First-principles data

- surface reaction CH₂C(C)CH* → CH₂CC* + CH* over Al-terminated D0_23-ZrAl₃(110): r2SCAN+rVV10//rev-vdW-DF2 (remark: not checked against measurements) ΔE of reaction with adsorbates at infinite separation 0.43 eV
- reaction Al(N(CH3)2)(iPr-amd)* → Al(N(CH3)2)* + iPr-amd* on Al/Cu-terminated η2-CuAl(001) (axes b < c < a), iPr-amd: N,N'-diisopropylacetamidinate: r2SCAN+rVV10//rev-vdW-DF2 (remark: the same calculation in rev-vdW-DF2 missed its lab check; the barrier may be too low, as DFT didn't follow the whole path; DFT didn't follow the whole path) forward activation barrier from the adsorbed reactant 1.12 eV
- short-circuited TaN(111)/Pca2_1-Hf₀.₅Zr₀.₅O₂(001)/TaN(111) heterostructure with each electrode terminated by its Ta plane, 8 cation planes thick, ordered alloy, rock-salt TaN strained to fit the film, abrupt single-domain model, polarization counted from cubic fluorite, with 1/2 O removed for each outermost cation at its top interface, polarized toward the top interface, planes counted from the interface that the polarization points away from: r2SCAN+rVV10 (remark: not checked against measurements; an electrode reconstructed) local density of states at the Fermi energy in cation plane 1 0.26 per eV per cation, local density of states at the Fermi energy in cation plane 2 0.015 per eV per cation, local density of states at the Fermi energy in cation plane 3 0.0018 per eV per cation, local density of states at the Fermi energy in cation plane 4 0.00023 per eV per cation, local density of states at the Fermi energy in cation plane 5 0.00038 per eV per cation, local density of states at the Fermi energy in cation plane 6 0.0043 per eV per cation
- reaction CoCp2(g) + 3 Al(C2H5)3(g) → CoAl(s) + 2 AlCp(g) + 6 C2H4(g) + 3 C2H6(g) + 3/2 H2(g): rev-vdW-DF2 (remark: this method missed its lab check, putting depositions too far uphill) reaction energy (electronic) 2.91 eV, reaction Gibbs energy at 200 °C with all gaseous species at partial pressures of 1 bar -2.78 eV, reaction Gibbs energy at 300 °C with all gaseous species at partial pressures of 1 bar -3.84 eV, reaction Gibbs energy at 400 °C with all gaseous species at partial pressures of 1 bar -4.87 eV
- t-phase HfO₂ (space group P42/nmc) with 6.25 cation% Sr and 6.25 cation% Mo, stress-free, one quasi-random Hf28Sr2Mo2O64 cell: r2SCAN+rVV10 (remark: the tetragonal cell is distorted, and is tetragonal only on average) mean Bader charge on Sr atoms 1.60 e, mean Bader charge on Hf atoms 2.73 e, mean Bader charge on Mo atoms 2.82 e, mean Bader charge on O atoms -1.33 e
- β-Ga₂O₃ (space group C2/m), Rh_{Ga} defect, charge +1, spin 1/2, on the Ga site with 6 O at a mean 2.00 Å, about Cs symmetry, nucleus: Ga with 4 O at 1.82 to 1.88 Å, 3.36 Å from the atom with the most spin, mean of 2 alike: PBEsol on HSE06 geometries atomic spin population (Voronoi partitioning) 0.000 electrons
- amorphous indium zinc oxide with an atomic In:Zn ratio of 1:1, In atom (bonded to 5 O; 3.01 Å from the defect) at interstitial H (charge -1; as H on metal; nearest metals In at 1.9 Å, Zn at 2.0 Å, In at 2.2 Å, In at 3.0 Å and In at 3.4 Å): LAK on r2SCAN geometries (remark: such values missed their lab check, which had only other elements; a learned potential made the glass; usually not the lowest form at this charge; includes a lasting rearrangement of the glass; the sign means little, as η is near 1) indium-115 quadrupolar coupling C_Q -110 MHz
- Pca2_1 Hf₀.₅Zr₀.₅O₂:(La,Gd) with 6.25% La and 6.25% Gd on the cation sublattice and 3.12% charge-compensating V_O on the O sublattice, stress-free, one quasi-random Hf14Zr14La2Gd2O62 cell, uniform polarization reversal with oxygen crossing the cation planes, through Pbcm: r2SCAN (remark: not checked against measurements) polarization reversal barrier 166.4 meV per formula unit, ΔE between final and initial polarization states, E_final − E_initial, with dopants kept on their original sites 36.9 meV per formula unit, half the switched polarization along c 70.0 μC/cm2
- amorphous phase of In-Ga-Zn-O with 2:1:1 cation stoichiometry, O atom (neighbours Ga at 1.89 Å (which has 4 O), In at 2.09 Å (5 O), In at 2.11 Å (5 O)), defect-free, quenched sample 6, 1 eV broadening, energy scale calibrated to ZnO's measured peak: LAK with a full core hole on r2SCAN geometries (remark: not checked against measurements; a learned potential made the glass) O K-edge absorption cross section at the 1st of 3 peaks 0.93 Mb, cross section at the 2nd of 3 maxima in the O K-edge NEXAFS 0.81 Mb, O K-edge NEXAFS cross section at the 3rd of 3 maxima 0.88 Mb
- HF attack in aqueous solution that breaks the Si–Si bond of the silicon model compound SiH₃-SiH₃, 1 further explicit water, etchant at 1 mol/L, direct path with no adduct: DLPNO-CCSD(T)/CBS//B3LYP-D4 plus ωB97M-V/SMD solvation (remark: this method missed its lab check) complexation free energy at 25 °C (reactant complex minus separated reactants) 27.6 kJ/mol, Gibbs free energy of the product complex relative to the separated reactants at 25 °C -63.9 kJ/mol
- N₃Nb₄ (space group I4/mmm), Liᵢ defect: optB86b-vdW on r2SCAN geometries (remark: not checked against measurements) dissolution energy of Li, referenced to bulk Li 3.23 eV
- B on Si's site with added H near the interface of HfO2 on Si(001), 0.0 Å into the amorphous HfO2 from interface 1, the upper (001) face of Si against HfO2: HSE06 (remark: one site in one model; the passivant doesn't stay bonded at the defect) M_tot (spin) for charge state +2 0.00 μ_B
- outward diffusion of B at the Co/Si-terminated CoSi2(110) surface, 1.2 B atoms/nm², from its most stable site 2.15 to 4.3 Å deep to that up to 2.15 Å deep: RPBE on rescaled rev-vdW-DF2 geometries (remark: not checked against measurements; a lower route may have been missed; the saddle leads to a state with a displaced host atom; not the effective barrier, as the route passes a lower minimum that would trap the atom) transition-state energy relative to the initial state, excluding zero-point energy 0.85 eV
- bare In0.5Ga0.5As(110), etch step CH3Cl(g) → CH3 (on 1 As) + Cl (on 1 In) (CH3Cl breaking its C-Cl bond), 1.46 nm² cell: HSE06-D3(BJ)//r2SCAN+rVV10 (remark: not checked against measurements; the alloy is an ordered stand-in) activation barrier relative to the adsorbed reactants 0.76 eV, transition-state energy minus the sum of the isolated reactant energies 0.15 eV, energy barrier for the reverse reaction 1.67 eV, overall activation barrier ΔE‡ (largest uphill difference between any state and a subsequent one) 0.76 eV
- an As dangling bond (backed by one As, one Ga and one In) near the interface of Al2O3 on As-terminated In0.5Ga0.5As(001), 1.4 Å into the In0.5Ga0.5As from interface 2, the lower As-terminated (001) face of In0.5Ga0.5As against Al2O3, total charge 0, reaction: among the atoms of As-H + HCl, a step that breaks As-H, As-H and Ga-As and forms As-As and H-H: RPBE (remark: one path at one site in one model; a more direct path may be much lower; not checked against measurements) saddle-point energy measured from the neutral passivated site and a gas-phase HCl molecule at infinite separation 1.69 eV
- adsorbate-free MgO(100), ordered monolayer of C6H6O (R-OH → RO* + H*, R = phenyl, H* on a surface anion): optB88-vdW on rev-vdW-DF2 geometries (remark: this kind of calculation missed its lab check; at one density or more, protons moved, so the layer isn't quite the equation's product) energetically most favorable coverage on a per-molecule basis (out of 3.25, 3.79 and 4.55) 3.25 molecules/nm²